DFT results

PBEsol predicts that Ge2STe (R3m) (+1.5% biaxial strain in the (10-10) plane) has a volume per atom of 23 Å3/atom.
r²SCAN predicts that ordered Hf1.5Ti1.5N2O3 (No. 8) (+2.4% (001) biaxial strain) has a direction-averaged hole mass mh (harmonic mean) of 1.719 m₀ and a mean in-plane stress (negative in compression) of 9.389 GPa.
PBE predicts that WY2O6 (No. 64) has a calculated band gap Eg of 0.7 eV.
LDA predicts that PbYPO (No. 123) has an average DOS within approximately ±0.2 eV of the Fermi level of 0.202 states/eV per atom and an average Fermi velocity of 5.556 10⁵ m/s.